Simulation summary

Q: What does PBE0-D4//rev-vdW-DF2 give for the sublimation Ga2(tBu)2(NEtMe)2Cl2(s) → Ga2(tBu)2(NEtMe)2Cl2(g) (molecular solid, P4̄21c, 4 f.u. per primitive cell, assumed isostructural with the aluminum analogue) (remark: the same calculation in rev-vdW-DF2 missed its lab check on differences between like compounds)?
A: The electronic sublimation energy (no vibrational corrections) is 110.4 kJ mol⁻¹, the subl. enthalpy (298 K, ΔE_static − 2RT approximation) is 105.4 kJ mol⁻¹ and the D4 dispersion correction to the static sublimation energy is 109.3 kJ mol⁻¹.

Task: estimate the LAK on r2SCAN geometries result for a Ga atom (neighbours O at 1.85, 1.87 and 1.89 Å; nearest metal Ga at 2.86 Å; 1.81 Å from the defect) with the most spin in its sphere at an O vacancy holding one H (charge 0; as H on metal; the missing O was bonded to 3 Ga; nearest metals Ga at 1.7 Å, Ga at 1.8 Å, Ga at 2.1 Å, Ga at 3.4 Å and Ga at 3.4 Å) in amorphous Ga₂O₃ (remark: a learned potential made the glass; this form is never the stable one in HSE06).
Answer: s-channel spin population in the atom's projector augmented-wave sphere 0.133 electrons, p-electron spin moment of the atom within its PAW sphere 0.117 electrons and d contribution to the atomic spin moment inside the PAW sphere 0.002 electrons

Task: estimate the PBEsol + harmonic transition-state theory on rescaled r2SCAN geometries and vibrations result for migration of the Cl interstitial in AuAl₂ intermetallic [Fm3̄m] (at 1 bar Cl₂, assuming a dilute solution and no compound formation) (remark: not checked against measurements; the barrier differs much at the rougher settings that chose the path; reaching this path from the most stable site may cost more).
Answer: base-10 logarithm of the permeability in atoms per meter per second at 100 °C -14.9, base-10 logarithm of the permeability in atoms per meter per second at 400 °C -0.2 and base-10 logarithm of the permeability in atoms per meter per second at 800 °C 6.6

Q: What does B2GP-PLYP-D3(BJ)//ωB97X-D3(BJ) give for the electron-impact fragmentation of WCl(OH) gas into the cation W(OH)⁺ and the atomic anion Cl⁻ (remark: not checked against measurements; a ground state's spin is unsure)?
A: The 0 K thermochemical limit for the reaction is 8.80 eV.